Computed values

crystal & symmetry & functional & remark & enthalpy of mixing ΔH$_{mix}$ from the Amm2 end members BAl$_{3}$N$_{3}$P and BIn$_{3}$N$_{3}$P [meV per atom] \\
\hline
orthorhombic BAlIn$_{2}$N$_{3}$P & Amm2 & PBEsol+D3(BJ) & doubtful: it includes the strain energy of another functional's geometry & 46.19 \\